When Ga$_{2}$AlB$_{2}$As$_{5}$ (R3m) is calculated with PET-OMAD-S (machine-learned potential), the energy of formation is -0.04 eV/atom.

When Ni$_{2}$AgCuIn$_{8}$ (P422) is calculated with r2SCAN+rVV10, the energy of formation is -0.09 eV/atom.

We ran r²SCAN on Hf$_{3}$Ti$_{2}$S$_{4}$Se$_{6}$ (Cm) (remark: doubtful: it includes the strain energy of another functional's geometry) and found that its energy of formation is -1.54 eV/atom.

When L21 TiRu$_{2}$Ge is calculated with GGA-PBEsol, the energy of formation is -0.72 eV/atom.

When Hf$_{4}$Se (I$\bar{4}$2d) is calculated with BEEF-vdW (remark: doubtful: it includes the strain energy of another functional's geometry), the energy of formation is -0.37 eV/atom.

We ran MACE-MPA-0 (machine-learned potential) on Sc$_{4}$Ge$_{2}$O (I4/mmm) and found that its energy of formation is -1.44 eV/atom.

We ran OFR2 on Ba$_{2}$CaRuFe$_{2}$O$_{9}$ (P$\bar{3}$m1) (remark: doubtful: it includes the strain energy of another functional's geometry) and found that its energy of formation is -2.02 eV/atom.

When HfP$_{2}$O$_{6}$F$_{2}$ (P$\bar{3}$m1) is calculated with SCAN+rVV10, the energy of formation is -3.08 eV/atom.

We ran rev-vdW-DF2 on Ge$_{2}$SSe (Pmc2$_{1}$) and found that its energy of formation is -0.32 eV/atom.

When CsRbAg$_{6}$S$_{4}$ (C2/m) is calculated with MACE-MPA-0 (machine-learned potential), the energy of formation is -0.44 eV/atom.

We ran PBEsol+D3 on BaS3 (Aea2) and found that its energy of formation is -1.34 eV/atom.

When NiAl$_{12}$ (Im$\bar{3}$) is calculated with MACE-MPA-0 (machine-learned potential), the energy of formation is -0.06 eV/atom.

When Y$_{5}$BiSc$_{2}$O$_{12}$ (P1) is calculated with GGA-PBEsol, the energy of formation is -3.38 eV/atom.

We ran HSE on In$_{6}$GaBi$_{2}$ (C2/m) (remark: doubtful: it includes the strain energy of another functional's geometry) and found that its energy of formation is 0.04 eV/atom.

We ran optPBE-vdW on In$_{2}$SeS (P2/m) (remark: doubtful: it includes the strain energy of another functional's geometry) and found that its energy of formation is -0.53 eV/atom.

When Zr$_{6}$PdIn (I4/mmm) is calculated with WC (remark: doubtful: it includes the strain energy of another functional's geometry), the energy of formation is -0.24 eV/atom.